Simulation summary

r²SCAN ΔSCF gives a Ga atom (with a share of the trapped electrons; neighbours O at 1.85, 1.93 and 1.99 Å; nearest metal Ga at 2.47 Å; 1.46 Å from the defect) at an O vacancy holding one H (charge -1; as H on metal; the missing O was bonded to 4 Ga; nearest metals Ga at 1.2 Å, Ga at 1.5 Å, Ga at 3.2 Å, Ga at 3.4 Å and Ga at 3.4 Å) in Ga2O3 (amorphous) (remark: not checked against measurements; a learned potential made the glass; metals trap two of the electrons, and in HSE06 such forms are almost never as stable as charge +1; without the cell's charged background, about 0.2 eV higher per unit of positive charge) a core-level Ga 2p binding-energy shift (relative to its element's mean in the defect-free film) of -0.12 eV.
r²SCAN ΔSCF predicts that a Ga atom (neighbours O at 1.83, 1.85 and 1.86 Å; H at 1.60 Å; nearest metal Zn at 3.12 Å; 1.6 Å from the defect) at an O vacancy holding one H (charge +1; as H on metal; the missing O was bonded to 2 In, 1 Ga and 1 Zn; nearest metals Zn at 2.1 Å, Ga at 2.2 Å, In at 2.6 Å, In at 2.7 Å and Ga at 3.3 Å) in amorphous InGaZnO4 of low density (4.75 g/cm³) (remark: not checked against measurements; a learned potential made the glass; without the cell's charged background, about 0.2 eV higher per unit of positive charge) has a core-level Ga 2p binding-energy shift (relative to its element's mean in the defect-free film) of -0.10 eV.